Relaxed structures from a DFT study of a Si dangling bond (backed by two O and one Si) near the interface of SiO2 on Si0.75Ge0.25(110) strained to Si

They can include metastable forms and reference structures, such as a clean host or a free molecule. Learned potentials proposed many of the starting structures, and made any amorphous part.

A reaction's end (Ge24H7O73SSi128, net moment 1 μB), relaxed in HSE06:
233
Lattice="10.8886 0 0 0 11.5491 0 -0.1192 0.8476 31.2664" pbc="T T T"
Si 1.492 4.052 0.602
Si 7.972 6.077 0.632
Si 1.475 7.889 0.618
Si 1.537 0.317 0.677
Si 7.947 2.153 0.666
Si 2.837 6.003 0.703
Si 2.746 9.865 0.723
Si 2.925 2.201 0.834
Si 6.701 4.129 0.846
Si 8.056 9.938 0.802
Si 6.623 0.222 0.869
Si 6.709 8.023 0.852
Si 0.008 0.291 2.52
Si 9.501 2.188 2.48
Si 0.009 4.109 2.488
Si 9.498 6.017 2.462
Ge 0.017 7.945 2.537
Si 9.537 9.917 2.608
Si 4.021 6.037 2.724
Si 3.997 9.893 2.709
Si 5.353 0.235 2.801
Si 4.077 2.179 2.825
Ge 5.419 4.127 2.82
Ge 5.395 7.982 2.805
Si 1.241 0.26 4.547
Si 8.161 2.183 4.47
Si 1.288 4.154 4.501
Si 8.211 6.04 4.491
Si 6.794 0.276 4.622
Si 2.667 6.041 4.609
Si 1.299 7.936 4.585
Ge 2.646 9.892 4.641
Ge 8.192 9.892 4.596
Ge 2.613 2.192 4.655
Si 6.872 4.127 4.662
Si 6.831 7.934 4.676
Si 10.854 0.235 6.505
Ge 9.472 2.161 6.474
Ge -0.019 4.144 6.495
Si 5.476 4.14 6.546
Si 4.088 6.037 6.497
Si 9.504 6.085 6.457
Si -0.021 7.974 6.523
Si 5.462 0.248 6.554
Ge 4.085 2.201 6.589
Si 5.439 7.964 6.569
Si 4.09 9.889 6.558
Si 9.518 9.88 6.57
Ge 8.127 6.057 8.41
Si 1.345 7.992 8.439
Ge 1.353 0.259 8.459
Si 6.798 0.258 8.475
Si 2.706 2.216 8.523
Si 8.128 2.182 8.453
Si 1.342 4.101 8.47
Si 6.781 4.095 8.476
Ge 2.723 6.046 8.459
Si 6.754 8.002 8.518
Si 2.745 9.865 8.488
Si 8.15 9.892 8.482
Si 4.016 2.197 10.449
Si 9.497 2.182 10.368
Si -0.006 4.08 10.39
Ge 5.42 4.12 10.434
Si 4.086 6.083 10.409
Ge 9.551 6.059 10.381
Si 0.023 8.018 10.382
Si 9.52 9.896 10.391
Si -0.029 11.814 10.418
Ge 5.408 11.809 10.422
Si 5.437 7.983 10.469
Si 4.043 9.855 10.451
Si 8.136 2.188 12.284
Si 1.329 4.099 12.322
Ge 2.685 6.066 12.325
Si 1.317 8.021 12.34
Si 1.356 11.798 12.33
Si 2.683 2.183 12.372
Si 6.79 4.09 12.38
Ge 8.14 6.051 12.368
Si 6.75 7.991 12.425
Si 2.718 9.894 12.392
Ge 8.167 9.897 12.362
Si 6.782 11.832 12.371
Ge 9.53 2.213 14.204
Si 4.068 2.168 14.269
Si 5.432 4.072 14.288
Si 0.012 4.152 14.256
Ge 4.114 6.069 14.302
Si 9.541 6.067 14.287
Si -0.021 7.982 14.265
Si 9.492 9.86 14.347
Ge 0.021 11.776 14.311
Si 5.425 11.82 14.285
Si 5.445 8.036 14.392
Si 4.042 9.917 14.363
Si 1.468 4.092 16.096
Si 2.791 2.165 16.221
Ge 8.197 2.186 16.207
Si 6.758 4.093 16.207
Si 2.721 6.036 16.218
Ge 8.104 6.06 16.195
Si 8.103 9.907 16.247
Si 6.762 11.815 16.21
Ge 1.306 7.978 16.258
Si 2.709 9.927 16.337
Si 1.362 11.852 16.291
Si 6.706 8.023 16.401
Si 0.212 4.166 18.014
Si 9.663 2.325 18.101
Si 9.563 5.925 18.057
Si 4.033 5.98 18.149
Si 10.635 7.988 18.066
Si 4.133 2.183 18.164
Si 5.455 4.112 18.159
Si 9.448 9.995 18.157
Si -0.009 11.846 18.223
Si 5.461 11.794 18.166
Si 5.249 7.954 18.359
Si 3.983 9.992 18.352
H 3.222 2.18 19.344
O 8.624 2.743 19.307
O 1.106 4.24 19.411
O 8.643 5.488 19.355
O 6.398 4.126 19.515
O 3.145 5.918 19.528
O 8.547 10.105 19.531
O 6.452 11.724 19.48
O 0.899 11.709 19.59
O 3.128 10.327 19.737
O 5.965 7.677 19.834
Si 7.969 4.109 19.878
Si 1.883 5.33 20.328
Si 7.433 10.856 20.419
Si 1.742 10.678 20.514
O 0.886 6.546 20.645
O 0.963 9.282 20.684
H 9.764 7.99 20.941
Si 0.306 7.923 21.281
Si 6.028 8.235 21.344
O 6.644 9.723 21.252
O 8.236 4.035 21.442
O 8.093 11.881 21.48
O 2.396 4.636 21.687
O 1.88 11.378 21.969
O 4.577 8.369 22.068
O 6.875 7.242 22.318
O 2.9 2.15 22.416
O 4.85 3.937 22.498
Si 3.247 3.709 22.672
O 6.53 1.975 22.89
Si 8.636 4.554 22.894
O 9.048 6.117 22.914
Si 7.644 0.818 22.954
Si 2.006 0.991 23.095
S 0.739 7.72 23.307
O 9.885 3.704 23.446
Si 5.998 3.363 23.501
Si 8.04 7.263 23.462
O 0.605 1.625 23.606
O 8.377 8.855 23.627
H 0.444 8.992 23.618
O 7.266 4.336 23.744
Si 4.421 8.429 23.681
O 6.954 11.142 23.713
O 8.928 1.283 23.789
O 3.273 9.451 24.132
Si 10.135 2.274 24.167
O 2.881 4.011 24.229
O 4.018 6.95 24.219
O 5.827 8.915 24.343
Si 7.229 9.727 24.399
O 2.74 11.931 24.414
O 5.282 3.182 24.948
O 7.822 6.835 25.026
Si 2.549 10.489 25.129
O 0.943 10.282 25.234
Si 3.878 3.773 25.491
Si 3.555 6.671 25.746
O 10.09 2.526 25.774
O 1.954 6.784 25.948
O 7.674 10.029 25.923
H 0.62 9.779 25.985
O 4.065 5.212 26.211
O 10.248 7.097 26.212
O 8.982 4.852 26.318
Si 8.759 6.451 26.289
O 3.256 2.709 26.51
H 6.328 12.136 26.459
O 4.245 7.825 26.614
O 3.165 10.277 26.619
Si 9.45 3.44 26.946
Si 0.765 7.04 26.997
Si 6.785 10.858 27.009
Si 4.145 9.233 27.382
O 5.574 9.917 27.443
O 8.055 7.031 27.62
O 8.159 2.777 27.672
O 0.993 8.461 27.744
O 1.409 1.379 27.827
Si 2.67 2.368 27.955
O 10.511 3.666 28.148
O 0.813 5.946 28.162
O 7.589 11.097 28.379
O 9.945 12.12 28.621
O 2.189 3.741 28.674
O 9.722 9.525 28.707
O 3.761 1.579 28.852
Si 0.78 4.512 28.875
O 3.795 8.811 28.91
Si 7.494 3.349 29.033
O 7.45 4.946 28.968
Si 7.408 6.542 29.007
Si 0.398 9.25 29.024
Si 0.616 12.183 29.008
O 5.962 2.878 29.131
O 5.883 7.079 29.115
O 1.172 10.666 29.132
Si 8.985 10.914 29.104
Si 4.744 7.928 29.893
Si 4.812 2.117 29.95
O 8.342 2.898 30.348
O 8.301 7.016 30.288
O 0.753 1.367 30.438
O 0.552 8.517 30.448
O 0.52 4.746 30.452
O 3.784 6.912 30.705
O 8.842 10.932 30.703
O 5.501 0.938 30.811
O 3.995 3.089 30.948
O 5.503 8.954 30.88
H 3.579 10.754 30.858
H 5.609 5.008 30.997
